Computed values

With r²SCAN, we obtain for hexagonal Ni12Y2P7 (P-6, no. 174) a density of 7.12 g/cm³, an energy above competing phases of -9 meV/atom, a cohesive energy of 4.98 eV/atom and a states at Fermi level of 0.47 per eV per atom.